WMo3S3Se5 in P3m1, neutral W interstitial, 36-atom cell | rev-vdW-DF2 (remark: doubtful: the cells may differ in a second way, such as a distortion that only some of them made, so their differences needn't come from the stated change) | theoretical energy separation between the highest filled and lowest empty states: 0.000 eV
Sn2PtS4Se2, Sb substituting for Se in a sheet, 1 in 6 | r2SCAN (remark: doubtful: it includes the strain energy of another functional's geometry) | ΔE_sub: 1.43 eV
MoNiP in #189, As_P (3-fold site), 16.7% As doping | PBE | DOS within ~0.4 eV of E_F: 0.664 states/eV per atom
TiIrSi2 (001) in #11, 18.1 Å slab | r2SCAN | specific surface energy: 1.87 J m-2
HfVO4 (001) in #4, 9.9 Å slab | PBEsol | electron affinity χ: 2.74 eV
antifluorite K2PtCl6 (111), 5.8 Å slab | LDA | electron affinity χ: 4.74 eV
Ba2HfPbO6 in P4/mmm | PBEsol | mean atomic volume: 15.0 A^3/atom
cristobalite-type BPO4, Sn_B, 1/8 substitution | r2SCAN | lattice parameter a: 4.454 Å | unit-cell parameter c: 6.748 Å | average nearest-neighbor distance at the 4-coordinate dopant site: 2.071 Å | atomic volume change ΔΩ/Ω_0: 5.981 %
MoPt2-type WPt2, neutral Pt_W, 27 atoms/cell | r²SCAN+SOC | DOS within ~0.4 eV of E_F: 0.582 states/eV per atom
Ga4Al3As7 in Cm, neutral Al vacancy (site 1 of 3), 42-atom cell, from the pure elements | SevenNet-l3i5 (machine-learned potential) | energy of formation: 2.41 eV
chalcopyrite AgInSe2 (110), 4.4 Å slab | PBE | electron affinity χ: 4.04 eV
BiSbSe3 in #160, 2D sheet, 3 layers thick | PBE+D3(BJ) (remark: doubtful) | electron affinity χ: 5.09 eV